Simulation summary

Compound & Symmetry & Functional & Remark & Magnetic moment [μ_B/atom] \\
\hline
monoclinic Zr$_{2}$Ti$_{2}$WC$_{5}$ & C2/m, no. 12 & r2SCAN meta-GGA & - & 0.0 \\
monoclinic Nb$_{11}$RuSi$_{24}$ & C2, no. 5 & r2SCAN meta-GGA & - & 0.0 \\
orthorhombic ordered In$_{1.5}$Al$_{0.5}$O$_{3}$ & Pnma, no. 62 & r2SCAN meta-GGA & - & 0.0 \\
tetragonal Cu$_{8}$Ta$_{2}$WS$_{12}$ & I$\bar{4}$2m, no. 121 & r2SCAN+rVV10 & - & 0.0 \\
tetragonal ZnH$_{4}$As$_{2}$O$_{8}$ & I$\bar{4}$2d, no. 122 & r2SCAN meta-GGA & - & 0.0 \\
orthorhombic gold (Au) & Cmcm, no. 63 & r2SCAN+D4 & - & 0.0 \\
rhombohedral NiCoSn$_{2}$O$_{6}$ & R$\bar{3}$, no. 148 & r2SCAN+U & - & 0.1 \\
monoclinic Ta$_{6}$Ir$_{2}$Pt$_{5}$Sn$_{7}$ & C2, no. 5 & r2SCAN meta-GGA & - & 0.0 \\
hexagonal BaPd$_{2}$Sn & P6$_{3}$/mmc, no. 194 & r2SCAN meta-GGA & - & 0.0 \\
orthorhombic CdIn$_{2}$GeP$_{4}$ & Pmn2$_{1}$, no. 31 & r2SCAN+rVV10 & - & 0.0 \\
Ti6PdAu & Pm-3 & r2SCAN meta-GGA & - & 0.0 \\
orthorhombic Y$_{2}$BiSbO$_{7}$ & C222$_{1}$, no. 20 & r2SCAN meta-GGA & - & 0.0 \\
tetragonal Li$_{2}$PbZnS$_{4}$ & I$\bar{4}$, no. 82 & r2SCAN+rVV10 & - & 0.0 \\
CuTi4S8 & F-43m & r2SCAN meta-GGA & - & 0.0 \\
MnInCrS4 & Imma & r2SCAN meta-GGA & - & 0.0 \\
orthorhombic Hf$_{19}$Os$_{25}$Ga$_{11}$ & Fmm2, no. 42 & r2SCAN meta-GGA & - & 0.0 \\
hexagonal Pt$_{6}$Cu$_{2}$B & P$\bar{6}$2m, no. 189 & r2SCAN meta-GGA & - & 0.0 \\
orthorhombic Sr$_{3}$BSbN$_{2}$ & Pnma, no. 62 & r2SCAN+rVV10 & - & 0.0 \\
orthorhombic PdHg$_{3}$ & Cmcm, no. 63 & r2SCAN meta-GGA & - & 0.0 \\
tetragonal W$_{4}$CoSi & P4/mcc, no. 124 & r2SCAN meta-GGA & - & 0.0 \\
rhombohedral WPtAg & R$\bar{3}$m, no. 166 & r2SCAN meta-GGA & - & 0.0 \\
Ba2NdAlO5 & P21 & r2SCAN+rVV10 & 4f moments left out & 0.0 \\
monoclinic TiNb$_{12}$Se$_{25}$ & Pm, no. 6 & r2SCAN+rVV10 & the magnetic order is undecided & 0.2 \\
rhombohedral TlYTe$_{2}$ & R$\bar{3}$m, no. 166 & r2SCAN+rVV10 & - & 0.0 \\
rhombohedral RbPtGa$_{2}$ & R$\bar{3}$m, no. 166 & r2SCAN+rVV10 & - & 0.0 \\
W2C & P4/nmm & vdW-DF-cx & - & 0.0 \\
orthorhombic LiAlW$_{2}$N$_{4}$ & Pnnm, no. 58 & r2SCAN meta-GGA & - & 0.0 \\
orthorhombic copper(I) arsenide (Cu$_{3}$As) & Cmcm, no. 63 & r2SCAN meta-GGA & - & 0.0 \\
tetragonal BaAl$_{2}$Se$_{4}$ & I$\bar{4}$, no. 82 & r2SCAN+rVV10 & - & 0.0 \\
tetragonal Ba$_{2}$CaMoO$_{6}$ & I4/m, no. 87 & r2SCAN+rVV10 & - & 0.0 \\
monoclinic Lu$_{16}$Pt$_{7}$Ge$_{8}$ & Pm, no. 6 & r2SCAN meta-GGA & the magnetic order is undecided & 0.0 \\
InGaSb2 & Pna21 & r2SCAN+rVV10 & - & 0.0 \\